First-principles data

- SrCuGe (strontium copper germanide) (space group P6$_{3}$/mmc): r2SCAN energy of formation -0.47 eV per atom
- Ti5Hf (space group Amm2): LDA (remark: doubtful: it includes the strain energy of another functional's geometry) energy of formation 0.06 eV per atom
- Rb3TaSeTe3 (space group Cmc21), Cm order with 40% unlike pairs: r2SCAN energy of formation -1.07 eV per atom
- Cs2RuF6 (space group Fm-3m): LAK (remark: doubtful: it includes the strain energy of another functional's geometry) energy of formation -2.71 eV per atom
- Nb-Ir-Co compound NbIr$_{2}$Co (space group P4/mmm): r2SCAN energy of formation -0.47 eV per atom
- Pu-Fe compound Pu$_{2}$Fe (space group P-62m): PET-OMat-S (machine-learned potential) energy of formation 0.00 eV per atom
- In$_{5}$BP$_{2}$As$_{4}$ (space group P4mm): r2SCAN energy of formation 0.13 eV per atom
- Ga$_{4}$Al$_{4}$N$_{5}$As$_{3}$ (space group P3m1): optPBE-vdW energy of formation -0.51 eV per atom
- HfCoNiSi$_{3}$ (hafnium cobalt nickel silicide) (space group R3m): vdW-DF (remark: doubtful: it includes the strain energy of another functional's geometry) energy of formation -0.32 eV per atom
- Zr-Pt-Ni compound ZrPt$_{2}$Ni (space group I4/mmm): LDA energy of formation -0.86 eV per atom
- Hf$_{4}$NbCrN$_{6}$ (hafnium niobium chromium nitride) (space group Amm2): PET-OMat-S (machine-learned potential) energy of formation -1.40 eV per atom
- ZnSb2SeSCl2 (space group Cm): r2SCAN energy of formation -0.60 eV per atom
- ZrGeO$_{4}$ (zirconium germanate) (space group R-3m): r2SCAN energy of formation -2.37 eV per atom
- Si$_{2}$SbTe$_{2}$Se (space group Pm): optB88-vdW energy of formation 0.09 eV per atom
- Hf3ZrO8 (space group R-3m): MACE-MPA-0+D3(BJ) (machine-learned potential) energy of formation -3.69 eV per atom
- Sr$_{4}$Mg$_{4}$SnSb$_{3}$ (strontium magnesium tin antimonide) (space group Pm): LDA (remark: doubtful: it includes the strain energy of another functional's geometry) energy of formation -0.74 eV per atom
- Rb$_{4}$AuH$_{3}$ (rubidium gold hydride) (space group Fmmm): LDA (remark: doubtful: it includes the strain energy of another functional's geometry) energy of formation -0.24 eV per atom
- Sr$_{4}$MgO$_{5}$ (strontium magnesium oxide) (space group I4/m): AM05 (remark: doubtful: it includes the strain energy of another functional's geometry) energy of formation -2.57 eV per atom
- KGaGeO$_{4}$ (space group I-4), 33% unlike-species pairs, I-4 ordering: MACE-MPA-0 (machine-learned potential) energy of formation -1.92 eV per atom
- WSnS$_{4}$ (tungsten tin sulfide) (space group Pmmn): HSE06+D3(BJ) (remark: doubtful: it includes the strain energy of another functional's geometry) energy of formation -0.38 eV per atom
- EuAuP (europium gold phosphide) (space group I-4m2): HSE06 energy of formation -0.90 eV per atom
- PrNiP (praseodymium nickel phosphide) (space group P6$_{3}$/mmc): PBE energy of formation -1.14 eV per atom
- NaLi$_{2}$AcP$_{2}$ (sodium lithium actinium phosphide) (space group P-3m1): mBEEF energy of formation -1.06 eV per atom
- Y3CoAlS7 (space group P63): PBEsol energy of formation -1.63 eV per atom
- ZrW$_{2}$MoSi$_{4}$ (zirconium tungsten molybdenum silicide) (space group C2/m): r2SCAN energy of formation -0.01 eV per atom
- Ba$_{3}$SiO$_{5}$ (tribarium silicate) (space group I4/mcm): MACE-MPA-0 (machine-learned potential) energy of formation -3.00 eV per atom
- Sr-Zn-In-Ga compound Sr$_{2}$Zn$_{2}$InGa$_{5}$ (space group C2): HSE06 energy of formation -0.39 eV per atom
- BeHgGe$_{2}$As$_{4}$ (space group I-42m): r2SCAN energy of formation -0.08 eV per atom
- Sn4Ge7C5 (space group Pm): HSE06 (remark: doubtful: it includes the strain energy of another functional's geometry) energy of formation 0.62 eV per atom
- Hf-Mn-Rh-Fe compound HfMnRhFe (space group P-42m): SCAN+rVV10 (remark: doubtful: it includes the strain energy of another functional's geometry) energy of formation -0.41 eV per atom
- CoPtPd2Si4 (space group Pm): r2SCAN energy of formation -0.55 eV per atom
- In$_{3}$GaAs$_{3}$Bi (space group P4/mmm): WC (remark: doubtful: it includes the strain energy of another functional's geometry) energy of formation 0.04 eV per atom